DFT results

InTaO$_3$ in R3m, No. 160 by r2SCANh → energy of formation -2.29 eV/atom
Rh$_2$O$_3$ in Pbca, No. 61 by r²SCAN → energy of formation -0.91 eV/atom; vs measured: Rh2O3 (phase not stated): formation enthalpy = -91.5 kcal/mol, or -0.794 eV/atom (298 K)